DFT results

Ru₂SiO₄ in #227 was studied in HSE06, on the structure from r2SCANh, where its ε_∞ (HSE06) equals 5.23. Rb8Ge4Sb4O3S13I4 in P1 was studied in r2SCAN+rVV10 with the gap of HSE06, with independent particles, where its imaginary refractive index k of the film at 193 nm equals 1.18 and its film RI at 193 nm equals 2.24. Within r²SCAN, CdGa₄As₄S in #160 is found to have a V/N of 23.2 A^3/atom. Within DD-RSH-CAM, ScAlF₆ in #148 is found to have a calculated energy gap of 14.83 eV. Within r2SCAN+U, Li₆Mg₃CrGe₂O₁₂ in #1 (remark: the magnetic order is undecided) is found to have a magnetization M of 0.08 μB per atom. Ra₆TmAc(BO₃)₆ in #148 was studied in PBE0, where its heat of formation equals -2.92 eV atom⁻¹. LiHgGaTe3 in C2221 was studied in r2SCAN+rVV10, where its shear modulus equals 14 GPa and its E equals 37 GPa. Within r²SCAN, CaTh₂Ni₂ in #187 is found to have a V/N of 28.5 A^3/atom. The (010) surface of NbGe2 in Cmcm was studied in r²SCAN, where its surface energy per unit area equals 0.90 J m⁻². The (011) surface of AgBi3O6 in P21/c was studied in r²SCAN, where its surface energy per unit area equals 0.52 J m⁻². Within r²SCAN, Cs2RbGaOS2 in P21/c is found to have a ρ of 3.78 g/cm3, a formation energy ΔE_cp relative to the most competing phases of 8 meV/atom and an E_coh per atom of 3.46 eV atom⁻¹. Within AMSET without the carriers' screening of phonons (r2SCAN's bands fitted to HSE06's, with spin-orbit coupling), ScGe₂SbTe₆ in #146 (temperature: 600, bands: hse06, carriers: electrons, doping: 19) is found to have a S (AMSET, n_e = 10¹⁹ cm⁻³, T = 600 K) of -487 uV/K, a peak n-type thermoelectric power factor S²σ at 600 K from AMSET of 19.9 μW/(cm K²), a maximum n-type power factor along the best axis at 600 K (AMSET) of 28.8 μW/(cm K²), an AMSET n-type PF_best/PF_worst at 600 K and the optimal doping for the best axis of 13.2 and a maximum figure of merit zT under electron doping at 600 K using an assumed lattice thermal conductivity of 0.76. Within Meep, on r2SCAN+U with the gap of HSE06, Bi₂₅FeO₃₉ in #1 is found to have a wire-grid polarizer extinction ratio at 365 nm of 0.6 dB and a wire-grid transmittance T at λ = 365 nm of 96 %. Within r²SCAN, MgGeTeO₆ in #102 (temperature: 300, grain: 20) is found to have a largest eigenvalue of κ_lat (r2SCAN, phonon BTE, T = 300 K) of 26.16 W m⁻¹ K⁻¹, a lattice contribution to the thermal conductivity at 300 K (directional average, single isotope per element, r2SCAN + BTE) of 24.34 W m⁻¹ K⁻¹, a four-phonon scattering rate of heat-carrying phonons normalized to their total rate at 300 K (Boltzmann equation, r2SCAN functional) of 2.4 %, a cutoff MFP giving half of the total lattice thermal conductivity at 300 K by the BTE with the r2SCAN meta-GGA of 92.5 nm, an aa component of the lattice thermal conductivity tensor at 300 K (BTE with r2SCAN force constants) of 22.21 W m⁻¹ K⁻¹ and a κ_L along b at 300 K (r2SCAN, phonon BTE) of 22.21 W m⁻¹ K⁻¹. CaOs₃PtSb₁₂ in #148 was studied in r²SCAN, where its V/N equals 24.3 A^3/atom. Within r²SCAN, Sc₃Ni₃Si in #63 is found to have a V/N of 15.8 A^3/atom.